Computed values

| Crystal | Symmetry | System | Method | Remark | Result |
|---|---|---|---|---|---|
| transition state for the gas-phase silylation reaction GeH$_{4}$ + Si$_{2}$Cl$_{6}$ → GeH$_{3}$SiCl$_{3}$ + SiHCl$_{3}$ | - | via the spin-singlet route | ωB97X-D3(BJ) | - | Ge-H distance (breaking bond) 1.82 angstrom; MBO of the breaking Ge–H bond 0.28; length of the Si-Si bond being cleaved 2.65 angstrom; Mayer bond index of the cleaving Si–Si bond 0.55; length of the forming Ge–Si bond 2.82 angstrom; Mayer bond order of the forming Ge-Si bond 0.33 |
| AlSb(110) clean surface | - | neutral Sn atom on Al's site, slab model with a 1.61 nm² lateral cell | r2SCAN+rVV10 | this method missed its lab check | surface segregation energy from the 6th atomic layer, negative if favorable -0.92 eV; ΔE$_{seg}$(L6→L2), negative for favourable segregation -0.31 eV; E$_{seg}$ (layer 6 → layer 3), negative if favorable -0.27 eV; segregation energy to the 4th atomic layer from the 6th (negative = energetically favored) -0.16 eV |
| hydroxylated (001) surface of monoclinic HfO$_{2}$ with 7.6 bridging OH groups per nm² | - | N atom (in C8H25N4Sn; bonded to H, 2 C and Sn; donating an H bond to O) of reacted Sn(NMe2)4 (turned into C8H25N4Sn (with H from the slab, on Hf and O)), coverage 0.95 × 10¹⁴ cm⁻² | HSE06 ΔSCF on r2SCAN+rVV10 geometries | its lab check passed, but had no case like this; other products may be lower | BE(N 1s) relative to E$_{vac}$ of the surface prior to adsorption (single-line experimental calibration) 405.02 eV |
| surface step WCl_ads → W_ads + Cl_ads on tetragonal WSi$_{2}$(112) (Si-terminated) with 12.1 Si per nm² preadsorbed | - | slab area 1.24 × 10⁻¹⁴ cm² per cell | harmonic transition-state theory on optB88-vdW//rev-vdW-DF2 | the same calculation in rev-vdW-DF2 missed its lab check on clean surfaces' barriers; the surface itself rearranges; the layer rearranges into a higher form than its reference, and a lower one may exist | log₁₀(k_−1/s⁻¹), reverse step, per site with θ = 1 for each reacting adsorbate, T = 300 °C 5.5 |
| gas-phase protolysis Ti(CH3)(NH2)Cp2 + NH3 → Ti(NH2)2Cp2 + CH4 | - | - | ωB97M-V//ωB97X-D3(BJ) | this method missed its lab check on activation energies | enthalpy barrier at 298 K with respect to the free reactants on the singlet potential energy surface 155.7 kJ mol⁻¹ |
| hexagonal GaN | - | complex of a Mn-for-Ga substitution and a N vacancy, most stable geometry for each charge state | DD-r2SCAN | not checked against measurements | lowest diagonal component of the elastic dipole tensor in its principal axes, for charge state -1 and a Fermi level at the valence band edge (positive if it swells the crystal) -7.3 eV; intermediate principal double-force moment of the defect (elastic dipole, positive = expansive), charge -1, Fermi level at the top of the valence band -2.6 eV; elastic dipole tensor, max. principal value (q = -1, E$_{F}$ at VBM, > 0 for expansion) 4.8 eV |
| HfZrO$_{4}$ | P2$_{1}$, No. 4 | Rh-for-Zr substitution, ordered alloy | DFT-r2SCAN | the spin is unsure | no. of unpaired e⁻ (charge -3) 0.0; no. of unpaired e⁻ (charge -5) 0.0; Rh local moment for q = +3 (PAW sphere) 0.56 μ_B; Rh local moment for q = +2 (PAW sphere) 1.36 μ_B; Rh local moment for q = +1 (PAW sphere) 1.10 μ_B; Rh local moment for q = 0 (PAW sphere) 0.69 μ_B |
| oxidative addition RhH(CO)$_{3}$(g) + HF(g) → RhH$_{2}$F(CO)$_{3}$(g) | - | - | transition-state theory with Eckart tunneling on PBE0-D3(BJ)//ωB97X-D3(BJ) | the same calculation in ωB97M-V missed its lab check on rates; may be far slower at low pressure | log₁₀ of the second-order rate constant (cm³ molecule⁻¹ s⁻¹) in the infinite-pressure limit at 100 °C -32.5; log₁₀ of the second-order rate constant (cm³ molecule⁻¹ s⁻¹) in the infinite-pressure limit at 200 °C -28.4; log₁₀ of the second-order rate constant (cm³ molecule⁻¹ s⁻¹) in the infinite-pressure limit at 300 °C -25.7; log₁₀ of the second-order rate constant (cm³ molecule⁻¹ s⁻¹) in the infinite-pressure limit at 400 °C -23.8 |
| the reaction SiH3CH3* → CH3* + SiH3* on Si-terminated NbSi2(10-12) precovered with 5.2 I per nm² | - | 1.53 nm² cell | rev-vdW-DF2 | this method missed its lab check on clean surfaces' barriers; the layer rearranges into a higher form than its reference, and a lower one may exist; an adsorbed state may be short-lived; the surface itself rearranges; a lower path, on which other bonds change too, may exist | E$_{a}$,rev (from separately adsorbed products) 2.47 eV |
| SrO (100) | Fm$\bar{3}$m, No. 225 | outermost Sr atom of a 15.5 Å thick slab, relaxed 1×1 surface cell, cleaved between atomic planes spaced 2.58 Å apart, both surfaces Sr/O-terminated | DFT-r2SCAN | - | vertical shift from the bulk lattice site (positive towards the vacuum) -0.03 angstrom; in-plane shift Δr$_{∥}$ from the bulk lattice site 0.00 angstrom; Bader charge 1.54 e; minimum Sr-O distance 2.523 angstrom |
| H-terminated Si(100)-(2×1) (one H per dimer atom) | - | etch step (*Si)2(*SiH)Si• + SF4(g) → (*Si)2(*SiH)SiF + SF3(g) (the dangling bond taking F from SF4), simulation box with 1.18 nm² in-plane area | HSE06-D3(BJ)//r2SCAN+rVV10 | not checked against measurements; a structure isn't fully relaxed | reaction energy from separated reactants to separated products -1.65 eV |
| Ga/P co-doped tetragonal Hf$_{0.5}$Zr$_{0.5}$O$_{2}$ (P42/nmc) with 3.12% Ga and 3.12% P on the cation sites | - | zero stress, one Hf$_{15}$Zr$_{15}$GaPO$_{64}$ special quasirandom structure (SQS) | r2SCAN+rVV10 | the tetragonal cell is distorted, and is tetragonal only on average | density (ρ) 8.080 g cm⁻³; effective polar phonon frequency 209 1/cm |
| indium zinc oxide (amorphous, 1 In per 5 Zn) | - | O atom (neighbours Zn at 1.92 Å (which has 4 O), Zn at 2.01 Å (4 O), Zn at 2.07 Å (4 O), Zn at 2.12 Å (5 O)), defect-free quenched configuration #6 | DFT-r2SCAN | not checked against measurements; a learned potential made the glass | initial-state O 1s binding energy relative to the average for oxygen in the defect-free film -0.01 eV |
| polar orthorhombic (Pca21) HfO2 with Ba on 3.12% of the cation sites and Mo on 3.12% of the cation sites | - | stress-free, one quasi-random Hf30BaMoO64 cell | DFT-HSE06 | not checked against measurements | calculated band gap E$_{g}$ (counting any defect levels) 3.15 eV |
| (101)-oriented alpha-cristobalite SiO$_{2}$ with 4.9 Q3 Si-OH surface sites per nm² | - | band of the symmetric Ga-C stretch of CH3 bonded to Ga (mixed with the Ga-O stretch of O bonded to Ga and Si; motion of the slab's own bonds; 2 modes per cell) at the reacting site after the step O-H* + GaMe3 → O-GaMe2* + CH4, computational cell 1.6 nm² in area | r2SCAN+rVV10 | not checked against measurements; the product may have lower forms; less sure, as it couples to atoms that were held | per-cell infrared absorption intensity for light polarized normal to the surface 8.5 km/mol |
| amorphous multicomponent oxide with In, Ga and Zn cations in a mole ratio of 1:4:1 | - | O atom (bonded to 2 Ga and 1 Zn; 2.66 Å from the defect) at an O vacancy (charge 0; the missing O was bonded to 2 Ga and 1 Zn; nearest metals Ga at 1.6 Å, Zn at 1.7 Å, Ga at 2.2 Å, Ga at 2.6 Å and In at 3.3 Å) | HSE06 on r2SCAN geometries | such values missed their lab check; a learned potential made the glass | ¹⁷O QCC (C_Q) 5.79 MHz |
| Si-Ge bond breaking by HF$_{2}$⁻(aq) in SiGe modeled as a SiF$_{3}$-Ge(SiH$_{3}$)$_{3}$ cluster | - | associative pathway, 3 additional explicit waters, etchant concentration 1 mol/L | LC-ωPBE-D3(BJ)/SMD//B3LYP-D4 | this method missed its lab check; the vibrations don't confirm a saddle; ωB97M-V's barriers for Ge and SiGe are far above those from measured etch rates | Gibbs energy of activation at 25 °C taken as the largest increase from the reactants or any preceding minimum 37.0 kJ mol⁻¹; log10 of the reaction rate per bond in 1/s from the Eyring equation at 25 °C with 1 M etchant 6.3 |
| otherwise adsorbate-free InN(11$\bar{2}$0) surface | - | reaction H2(g) + Cl* → H* + HCl(g) (exchange with a surface group; the molecule's H atom bonds to the surface group's Cl atom, and the rest of the molecule stays on the surface) at a surface In atom, neighbouring N capped by H, 1.40 nm² simulation cell | rev-vdW-DF2//r2SCAN+rVV10 | not checked against measurements; the saddle covers only part of the step | activation barrier relative to the adsorbed state 0.69 eV; ΔE‡ measured from the infinitely separated reactants 0.59 eV; overall reaction barrier, maximum energy rise from any state to a subsequent state, including product desorption 1.28 eV |
| Cu(P(CH3)3)Cp adsorbed on Al/Cu-terminated η2-CuAl(001) (axes b < c < a) | - | - | optB88-vdW//rev-vdW-DF2 | the same calculation in rev-vdW-DF2 missed its lab check on binding energies | ΔG of adsorption at 200 °C and a pressure of 10 Pa, harmonic adsorbate model -0.64 eV; ΔG of adsorption at 300 °C and a pressure of 10 Pa, harmonic adsorbate model -0.36 eV; ΔG of adsorption at 400 °C and a pressure of 10 Pa, harmonic adsorbate model -0.07 eV |
| attack of HF$_{2}$⁻(aq) that breaks the Hf–O bond of HfF$_{3}$-OSi(OH)$_{3}$ (a cluster representing hafnium silicate) | - | explicit solvation by 3 further H2O, 1 mol dm⁻³ etchant, mechanism in which the metal first coordinates the new ligand | PBE0-D3(BJ)/SMD//B3LYP-D4 | this method missed its lab check; includes the metal's uptake of water; the metal may hold too few waters; forms with a further bridge, which can be much lower, were left out | free energy of the Hf–F bond-forming/H-transfer transition state TS2 at 25 °C relative to the reactants at infinite separation -57.8 kJ mol⁻¹; Gibbs free energy of the second intermediate (bond intact, new non-water ligand on the metal) relative to the separated reactants at 25 °C -111.9 kJ mol⁻¹; Gibbs energy ΔG at 25 °C of the third intermediate referenced to the separated reactants (uncleaved bond, new ligand other than water at the metal centre) -118.4 kJ mol⁻¹ |
| gas-phase dissociative ionization e⁻ + Ag(MeCp) → Ag + MeCp⁺ + 2 e⁻ | - | - | CCSD(T)//ωB97X-D3(BJ) | not checked against measurements; a ground state's spin is unsure | thermodynamic threshold (T = 0 K) 9.59 eV |
| SiH2Cl2 adsorbed on Si-terminated C54-TiSi2(111) precovered with 3.9 (Cp) per nm² | - | slab area 1.82 × 10⁻¹⁴ cm² per cell | optB88-vdW//rev-vdW-DF2 | the same calculation in rev-vdW-DF2 missed its lab check on clean surfaces; an adsorbed state may be short-lived; the layer has a lower arrangement that the search missed; the clean surface's cell may differ in width; it binds differently on the clean surface | adsorption energy difference from the bare surface (positive if weaker) -0.06 eV |
| the reaction MoCp2Cl2(g) + 2 SiH(CH3)3(g) → Mo(s) + 2 SiCl(CH3)3(g) + 2 CpH(g) | - | - | r2SCAN+rVV10//rev-vdW-DF2 | this method missed its lab check, putting depositions too far uphill | reaction energy (electronic) -0.78 eV; Gibbs free energy of reaction at 200 °C and 1 bar partial pressure of each gas -1.63 eV; Gibbs free energy of reaction at 300 °C and 1 bar partial pressure of each gas -1.81 eV; Gibbs free energy of reaction at 400 °C and 1 bar partial pressure of each gas -1.98 eV |
| low-density amorphous InGaZnO$_{4}$ (5.53 g/cm³) | - | O atom (neighbours Ga at 1.91 Å (which has 5 O), Zn at 2.01 Å (4 O), Zn at 2.03 Å (4 O), Zn at 2.19 Å (5 O)), quenched structure 5, no defects, broadening of 1 eV, energy axis shifted so the ZnO peak matches experiment | LAK with a full core hole on r2SCAN geometries | not checked against measurements; a learned potential made the glass | oxygen K-edge photoabsorption cross section at peak 1 of 5 1.12 Mb; O K-edge absorption cross section at the 2nd of 5 peaks 0.93 Mb; O K-edge XANES intensity at the top of peak 3 of 5 (as a cross section) 0.51 Mb; O K-edge NEXAFS peak height (absolute cross section, 4th of 5 peaks) 0.39 Mb; O K-edge NEXAFS peak height (absolute cross section, 5th of 5 peaks) 0.39 Mb |
| c-BN | - | complex of a Mg-for-B substitution and a H interstitial defect, most stable geometry for each charge state | DFT-r2SCAN | not checked against measurements | relaxation volume at charge +1, Fermi level at the top of the valence band 12.4 Å3; V$_{rel}$ (q = +1, E$_{F}$ = CBM) 13.0 Å3; lowest (most negative or least positive) strain derivative of the formation energy among defect orientations, (001) biaxial tension, charge state +1, Fermi level at the valence band maximum -504 meV/%; largest (most positive) strain derivative of the formation energy among defect orientations, (001) biaxial tension, charge state +1, Fermi level at the valence band maximum -465 meV/%; dE_f/dε for uniaxial stress ∥ [110] (ε > 0 in tension, q = +1, E$_{F}$ = E$_{VBM}$, min. over orientations) -280 meV/%; formation energy change per unit tensile strain under [110] uniaxial stress, highest value over orientations, q = +1, E$_{F}$ at the valence band maximum -227 meV/% |
| substitutional Zn on an Al site near the amorphous Al$_{2}$O$_{3}$/amorphous In$_{3}$GaZn$_{2}$O$_{8}$ interface | - | 0.3 Å into the amorphous In3GaZn2O8 from interface 1, at a site bonded to 5 O, Fermi level at the VBM of amorphous In3GaZn2O8, against hcp Zn and fcc Al | DFT-r2SCAN | one site in one model; not checked against measurements | E$_{form}$(q = 0) 5.74 eV; E$_{form}$(q = -1) 5.99 eV |
| rutile TiO$_{2}$(110) after surface fluorination to a terminal F coverage of 5.2/nm² and a bridging F coverage of 5.2/nm² | - | etch step *TiF + HF(g) → *TiF-F + H (on 1 O) (HF splitting its H-F bond), periodic surface cell, 1.15 nm² in area | transition-state theory on ωB97M-V//r2SCAN+rVV10 | not checked against measurements; sensitive to the slab's thickness; the surface is metastable, as it has a lower form | log10(rate/s⁻¹) per free site, from the gas at 1 Torr and 25 °C -15.9; log10(rate/s⁻¹) per free site, from the gas at 1 Torr and 250 °C -8.1; log10(rate/s⁻¹) per free site, from the gas at 1 Torr and 600 °C -4.0; log10 of the rate constant (s⁻¹) from the adsorbed state at 25 °C -10.1; log10 of the rate constant (s⁻¹) from the adsorbed state at 250 °C -0.9 |
| Al(EtCp)(CH3)2 adsorbed on Al-terminated Ni2Al3(10-11) | - | - | RPBE//rev-vdW-DF2 | the same calculation in rev-vdW-DF2 missed its lab check; an adsorbate's ring lies on the surface, and has nearly left its metal | adsorption energy, with more negative values meaning stronger binding -0.52 eV; formation energy, ΔE$_{form}$, using solid Al, CH$_{4}$ gas and H$_{2}$ gas as references 8.82 eV |
| gaseous FeI | - | name: iron monoiodide | binary-encounter-Bethe (BEB) theory on G0W0 levels//ωB97X-D3(BJ) | not checked against measurements; a ground state's spin is unsure | total electron impact ionisation cross-section at 8 eV 0.0293 Å²; total electron impact ionisation cross-section at 10 eV 0.524 Å²; total electron impact ionisation cross-section at 12 eV 1.80 Å²; total electron impact ionisation cross-section at 15 eV 3.68 Å²; total electron impact ionisation cross-section at 20 eV 5.99 Å²; total electron impact ionisation cross-section at 30 eV 8.53 Å² |
| GaN capped with Si$_{3}$N$_{4}$ on its polar surfaces | - | N atom (bonded to 3 Si at 1.71 to 1.77 Å; 3.6 Å from the defect's centre; 5.3 Å into the amorphous Si3N4 from the interface at the N face (000-1) of GaN) at an N vacancy (charge +1; 3.7 Å into the amorphous Si3N4 from the interface at the Ga face (0001) of GaN) in a stack | HSE06 ΔSCF | atoms' shifts narrowly missed their lab check; one small model of the interface; includes a wider rearrangement of the stack; a lower structure may be missing; includes this model's interface dipole | N 1s core-level shift relative to the mean binding energy inside defect-free GaN 0.17 eV |
| the gas-phase dissociation NbCl4(NEtMe) → NbCl4 + NEtMe | - | - | r2SCAN-D4//ωB97X-D3(BJ) | not checked against measurements | BDE at 0 K 2.47 eV |
| pristine TiN(100) | - | C atom (in C12H29N3Ta; bonded to N and 3 C) of the adsorbed product of the step Ta(NtBu)(NEt2)3 → Ta(NtBu)(NEt2)2* + NEt2*, coverage 0.86 × 10¹⁴ cm⁻² | r2SCAN on r2SCAN+rVV10 geometries | the product may have lower forms; the hole is probably overscreened in this small cell | Q$_{Bader}$ of C (final state, incl. core-hole charge) -0.64 e; adsorbate Bader electron gain in the core-hole state (overstates charge transfer) 0.67 |